Formula	Case	Functional	Remark	Energy of the transition state with respect to the separated reactants [eV]	Activation barrier from the adsorbed state [eV]	ΔE_TS = E_TS(with inhibitor) − E_TS(without inhibitor), best site on each surface [eV]
clean (0001) facet of Ru	reaction Hf(NMe2)4 → C8H23HfN4* + H* (by C-H scission; Hf(NMe2)4 = tetrakis(dimethylamido)hafnium) at a full inhibitor layer of 1-hexyne (bound by BuCCH → C6H9* + ½ H2; 6.3 per nm²), less one molecule per cell,, in-plane cell area 1.57 nm²	rev-vdW-DF2//r2SCAN+rVV10	not checked against measurements; from a constrained structure, not a true saddle	3.83	4.35	6.67